DFT results

We ran r2SCAN+rVV10 on the reaction B-O + H2S → B-SH + H-O of one molecule with one B-O bond in BPSG with an atomic ratio B:P:Si = 3:2:14 (modeled as Si₂₈B₆P₄O₇₅) (attack on B with 3 O ligands, at one bond of length 1.37 Å selected for a low TS, leaving O attached to 1 B and 1 Si at 118° relative to the bond) (remark: this method missed its lab check on reaction energies; the glass is a bond-switching model; the attacked bond doesn't fully break) and found that its ΔG of reaction at 25 °C, 1 bar per gas is 1.34 eV, its ΔG of reaction at 400 °C, 1 bar per gas is 1.96 eV and its ΔG of reaction at 900 °C, 1 bar per gas is 2.73 eV.